Calculated properties

When an O-vacancy defect near the Hf0.5Zr0.5O2(100) (orthorhombic)/SiO2 (amorphous) interface (site bonded to 1 Hf and 1 Zr, 0.7 Å on the orthorhombic Hf0.5Zr0.5O2 side of interface 1) is calculated with HSE06 (remark: one site in one model; this method missed its lab check), the thermodynamic transition level (+2/+1) with respect to the valence band maximum of orthorhombic Hf0.5Zr0.5O2 is 4.43 eV, the transition level below conduction band of orthorhombic Hf0.5Zr0.5O2 (+2/+1) is 1.14 eV, the E(+2/+1) − E_V, with E_V of amorphous SiO2 is 5.00 eV, the conduction band minimum of amorphous SiO2 minus the (+2/+1) charge transition level is 2.47 eV, the thermodynamic transition level (+1/0) with respect to the valence band maximum of orthorhombic Hf0.5Zr0.5O2 is 4.88 eV and the transition level below conduction band of orthorhombic Hf0.5Zr0.5O2 (+1/0) is 0.69 eV.